formula & symmetry & method & modulus of rigidity (Hill average) [GPa] & Hill-averaged Young's modulus [GPa] & highest Γ-point phonon frequency of the simulation cell [1/cm] & E_mix (ref. GaSe2 and GaS2, both P1) [meV/atom] & Poisson's ratio νH in the Hill approximation & longitudinal wave velocity of the polycrystalline aggregate [km/s] \\
\hline
Ga4Se3S5 & P1 & PET-OMAD-S (machine-learned potential) & 17.76 & 43.42 & 380.9 & 1.144 & 0.222 & 3.454 \\